DFT results

r²SCAN run on fluorine substituting for oxygen in amorphous InGaZnO4 with a low density of 5.24 g/cm³, charge -1, as a fluoride ion, with two electrons trapped near it, with F bonded to Ga at 1.90 Å, In at 2.37 Å, In at 2.43 Å (remark: a learned potential made the glass; in a larger cell the conduction band may take its electrons) finished: highest harmonic vibrational frequency of the defect atoms (host fixed) = 417 cm⁻¹, Bader effective charge of that F = -0.82 e
rev-vdW-DF2//r2SCAN+rVV10 run on β-ZrF4(-111) surface, reaction Zr* + F* + HNMe2(g) → Zr(NMe2)* + HF(g) at a top Zr atom (originally bonded to 6 F), 1.80 nm^2 surface supercell (remark: not checked against measurements) finished: ΔE_rxn for the ligand-uptake step = 0.77 eV